Computed values

LiScO2 (#187); LDA; hole mass (harmonic mean over directions) 0.756 m_e
ordered Na0.5Li0.5S (#194), uniaxial strain ∥ [1-100]: -0.8%; RPBE (remark: doubtful: the differences between the cells may be largely numerical noise or rounding); hole mass (harmonic mean over directions) 0.787 m_e
Zn2HfGeO6 (#146), 4 GPa; r2SCAN (remark: doubtful); hole mass (harmonic mean over directions) 3.501 m_e
MgZn5S3Se3 (#156); r2SCAN; hole mass (harmonic mean over directions) 0.394 m_e
ordered W0.5Mo0.5Se2, 2D sheet, uniaxial ε = +0.75% along the shortest lattice translation; PBE; hole mass (harmonic mean over directions) 0.535 m_e; energy relative to the unstrained cell 0.597 meV/atom; uniaxial stress, positive in tension 0.808 N/m
W2MoO9 (#65), ε_biax = +1% in the (001) plane; PBE (remark: doubtful: the gap is so narrow that the bands may be inverted); hole mass (harmonic mean over directions) 1.925 m_e
ScCu2InO4 (#164); WC (remark: doubtful); hole mass (harmonic mean over directions) 2.136 m_e
ZnIn2Se4 (#39), +2.4% equibiaxial strain in (001), other strain components zero; PBEsol; hole mass (harmonic mean over directions) 0.299 m_e; energy relative to the unstrained cell 6.424 meV/atom; mean in-plane stress, positive in tension 1.595 GPa
gray Se, uniaxial strain ∥ [11-20]: -2.25%; GLLB-SC (remark: doubtful); hole mass (harmonic mean over directions) 0.396 m_e [lab value: unstrained Se (trigonal, P3121): hole mass = 1.4 m_e (density-of-states)]
Cu2ZnTiS4 (#121); optB88-vdW (remark: doubtful); hole mass (harmonic mean over directions) 2.650 m_e
cristobalite-type BPO4 (I-4); PBE (remark: doubtful); hole mass (harmonic mean over directions) 3.789 m_e
rhombohedral LaAlO3 (#167), ε_biax = -0.8% in the (0001) plane; PBE; hole mass (harmonic mean over directions) 1.624 m_e; energy relative to the unstrained cell 2.059 meV/atom; mean in-plane stress, positive in tension -3.417 GPa
Pb2ZrTiO6 (Amm2), +2.25% biaxial strain in the (001) plane; PBEsol; hole mass (harmonic mean over directions) 0.600 m_e; energy relative to the unstrained cell 8.574 meV/atom; mean in-plane stress, positive in tension 4.787 GPa
ordered Na0.75Rb0.25F (#221); PBE (remark: doubtful); hole mass (harmonic mean over directions) 1.666 m_e
ordered In1.5Al0.5O3 (#146), ε_biax = +1.6% in the (0001) plane; LDA; hole mass (harmonic mean over directions) 2.751 m_e
SnGeS3Se (P1), -1.5% biaxial strain in the (001) plane; r2SCAN (remark: doubtful); hole mass (harmonic mean over directions) 0.970 m_e